Calculated properties

Q: What does rev-vdW-DF2 give for the sublimation In2(C4H7O3)2(Me)4(s) → In2(C4H7O3)2(Me)4(g) (C4H7O3 has SMILES COC(=O)C(C)[O-]) (molecular crystal, space group P21) (remark: this method missed its lab check on differences between like compounds)?
A: The ZPE(gas) − ZPE(crystal) is -7.9 kJ mol⁻¹.

Task: estimate the rev-vdW-DF2 result for the sublimation Ti2(C8H14NO2)2(OiPr)6(s) → Ti2(C8H14NO2)2(OiPr)6(g) (C8H14NO2 has SMILES COCCN=C(C)C=C(C)[O-]) (molecular crystal, P-1, Z = 1 per primitive cell, hypothetical packing taken from the Zr analogue) (remark: this method missed its lab check on differences between like compounds).
Answer: ZPE(gas) − ZPE(crystal) -4.1 kJ mol⁻¹

Q: What does rev-vdW-DF2 give for the sublimation K4(OSiMe3)4(s) → K4(OSiMe3)4(g) (molecular crystal, space group F-43c, 2 formula units per primitive cell) (remark: this method missed its lab check on differences between like compounds)?
A: The ZPE(gas) − ZPE(crystal) is -8.5 kJ mol⁻¹.